DFT results

Task: estimate the RPBE+D4 result for Mo on a Si site at the Si-terminated CoSi2(111)/bilayer graphene coincidence interface (one solute atom per 1.10 nm², matched at 3:7 surface cells, rotated by 10.9°, graphene strained by 0.1% and 0.1%) (remark: not checked against measurements; an idealized interface, with no sites tried inside the graphene).
Answer: lowest segregation energy, referenced to a substitutional site in bulk CoSi2 (negative values favour segregation) -0.29 eV

Q: What does RPBE give for Cl substitution for Co at the Σ11 (113)[1-10] symmetric tilt GB in fluorite CoSi2 (one solute atom per 0.94 nm²) (remark: not checked against measurements; the solute relaxes over 1 Å off that site)?
A: The lowest segregation energy, referenced to a substitutional site in bulk CoSi2 (negative values favour segregation) is -0.64 eV.

Task: estimate the PBEsol result for Mn substituting for Si at the coincidence interface of Si-terminated CoSi2(111) with Ta-terminated WC-type TaN(0001) (one solute atom per 0.86 nm², matched at 7:12 surface cells, rotated by 10.9°, TaN strained by -2.2% and -2.2%) (remark: not checked against measurements; an idealized interface, with no sites tried inside the TaN).
Answer: lowest segregation energy, referenced to a substitutional site in bulk CoSi2 (negative values favour segregation) -0.06 eV

Task: estimate the RPBE result for Al substitution for Si at the Si-terminated CoSi2(111) ∥ bcc Ta(110) CSL interface (one solute atom per 1.22 nm², matched at 5:8 surface cells, rotated by 24.7°, Ta strained by 0.5% and -1.5%) (remark: not checked against measurements; an idealized interface, with no sites tried inside the Ta).
Answer: lowest segregation energy, referenced to a substitutional site in bulk CoSi2 (negative values favour segregation) -0.31 eV